Calculated properties

Task: estimate the LAK on r2SCAN geometries result for a Zn atom (bonded to 4 O; 2.71 Å from the defect) at an O vacancy (charge 0; the missing O was bonded to 1 Ga and 2 Zn; nearest metals Zn at 1.6 Å, Ga at 1.7 Å, Zn at 1.8 Å, Zn at 2.7 Å and Zn at 3.3 Å) in amorphous InGaZnO4 (remark: such values missed their lab check; a learned potential made the glass).
Answer: quadrupole coupling C_Q of ⁶⁷Zn 11.0 MHz